YbAg$_{2}$Si$_{2}$(100) surface (space group I4/mmm, #139), 4.1 Å thick film / HISS (remark: doubtful: it includes the strain energy of another functional's geometry) / surface energy per unit area: 1.18 J m-2
ScNbB$_{3}$(001) surface (space group Cmcm, #63), 9.3 Å thick film / r2SCAN / surface energy per unit area: 3.30 J m-2
Sr2Au3Al6 (space group P-62m), (10-10) surface, 6.9 Å film / r2SCAN / surface energy per unit area: 1.03 J m-2
VPt3Zn2 (space group P4/mmm), (101) surface, 10.7 Å film / PBEsol (remark: doubtful: the cell, or its vacuum, may be too small for this result) / surface energy per unit area: 2.16 J m-2